1. Nb6Ba3Si4O26 in P31m, no. 157, spin-unpolarized: DFT (r2SCAN) calculated density 4.51 g/cm^3, atomisation energy per atom 6.63 eV/atom
2. Sc5Ge4 (scandium germanide) in Pnma, no. 62: DFT (r2SCAN) calculated density 4.80 g/cm^3, formation energy ΔEcp relative to the most competing phases -6 meV/atom, atomisation energy per atom 4.89 eV/atom, N(EF) 0.45 per eV per atom
3. TeSe5 in C2, no. 5: r2SCAN+rVV10 calculated density 5.18 g/cm^3, formation energy ΔEcp relative to the most competing phases 1 meV/atom, atomisation energy per atom 2.67 eV/atom
4. BiSbTe3 in R3m, no. 160: rev-vdW-DF2 calculated density 7.01 g/cm^3, formation energy ΔEcp relative to the most competing phases 1 meV/atom
5. MgZrO3 (magnesium zirconium oxide) in R3c, no. 161: DFT (r2SCAN) calculated density 4.74 g/cm^3, formation energy ΔEcp relative to the most competing phases 49 meV/atom, atomisation energy per atom 6.56 eV/atom
6. CaCuSeF in P4/nmm: r2SCAN+rVV10 calculated density 5.21 g/cm^3, formation energy ΔEcp relative to the most competing phases 3 meV/atom, atomisation energy per atom 4.73 eV/atom
7. PbHo3Te2 (lead holmium telluride) in Immm, no. 71: r2SCAN+rVV10 calculated density 9.17 g/cm^3, N(EF) 0.30 per eV per atom
8. Gd2ICl5 in Amm2: DFT (r2SCAN) calculated density 4.48 g/cm^3, formation energy ΔEcp relative to the most competing phases 28 meV/atom, atomisation energy per atom 4.39 eV/atom
9. CdCu2GeTe4 in I-42m, no. 121: DFT (r2SCAN) calculated density 5.96 g/cm^3, formation energy ΔEcp relative to the most competing phases 12 meV/atom, atomisation energy per atom 2.96 eV/atom [measured: density 6.05 g/cm³ (tetragonal)]
10. intermetallic HfNbCu in P4/nmm, no. 129: DFT (r2SCAN) calculated density 10.86 g/cm^3, formation energy ΔEcp relative to the most competing phases 20 meV/atom, atomisation energy per atom 5.68 eV/atom, N(EF) 0.77 per eV per atom
11. monoclinic NbAlO4: DFT (r2SCAN) calculated density 4.33 g/cm^3, formation energy ΔEcp relative to the most competing phases -27 meV/atom, atomisation energy per atom 6.64 eV/atom
12. Ag8Se (silver selenide) in Cmmm, no. 65: r2SCAN+rVV10 calculated density 9.49 g/cm^3, formation energy ΔEcp relative to the most competing phases 39 meV/atom, atomisation energy per atom 3.12 eV/atom, N(EF) 0.22 per eV per atom
13. Zn2NiTa2O8 in C2/c: r2SCAN+U calculated density 7.83 g/cm^3, formation energy ΔEcp relative to the most competing phases 9 meV/atom
14. intermetallic YIn in Cmcm, no. 63: DFT (r2SCAN) calculated density 5.97 g/cm^3, formation energy ΔEcp relative to the most competing phases -16 meV/atom, atomisation energy per atom 3.88 eV/atom, N(EF) 0.62 per eV per atom
15. half-Heusler BiCoHf in F-43m, no. 216: r2SCAN+rVV10 calculated density 12.89 g/cm^3, formation energy ΔEcp relative to the most competing phases -66 meV/atom, atomisation energy per atom 5.08 eV/atom
16. TlEr3Te2 (thallium erbium telluride) in C2/m, no. 12: r2SCAN+rVV10 calculated density 9.37 g/cm^3, formation energy ΔEcp relative to the most competing phases 12 meV/atom, N(EF) 0.23 per eV per atom
17. C49 HfSi2 in Cmcm, no. 63: DFT (r2SCAN) calculated density 8.02 g/cm^3, formation energy ΔEcp relative to the most competing phases 12 meV/atom, atomisation energy per atom 5.82 eV/atom, N(EF) 0.21 per eV per atom [measured: density 8030 kg/m³, or 8.03 g/cm³ (C49)]
18. Pd4Au3Ga in P4/mmm: r2SCAN+rVV10 calculated density 14.48 g/cm^3, formation energy ΔEcp relative to the most competing phases 26 meV/atom, atomisation energy per atom 4.32 eV/atom, N(EF) 0.27 per eV per atom
19. NbAs3O8 in Pc, no. 7: DFT (r2SCAN) calculated density 5.07 g/cm^3, formation energy ΔEcp relative to the most competing phases 85 meV/atom, atomisation energy per atom 4.79 eV/atom
20. Sc2GeTe4 in C2/m, no. 12: r2SCAN+rVV10 calculated density 5.42 g/cm^3, formation energy ΔEcp relative to the most competing phases 52 meV/atom, atomisation energy per atom 4.21 eV/atom
21. UPu6O12 in R-3: DFT (r2SCAN) calculated density 10.87 g/cm^3, formation energy ΔEcp relative to the most competing phases -33 meV/atom, atomisation energy per atom 6.68 eV/atom, N(EF) 0.90 per eV per atom
22. TeO3 in R-3c: r2SCAN+rVV10 calculated density 6.45 g/cm^3, formation energy ΔEcp relative to the most competing phases -79 meV/atom, atomisation energy per atom 3.77 eV/atom [measured: density 5.08 g/cm³ (288 to 298 K)]
23. CaBiO3 (calcium bismuth oxide) in R3, no. 146: DFT (r2SCAN) calculated density 6.64 g/cm^3, formation energy ΔEcp relative to the most competing phases 12 meV/atom, atomisation energy per atom 4.58 eV/atom
24. V12AuGa3 in Pmmm: DFT (r2SCAN) calculated density 7.54 g/cm^3, formation energy ΔEcp relative to the most competing phases 20 meV/atom, atomisation energy per atom 4.47 eV/atom, N(EF) 0.95 per eV per atom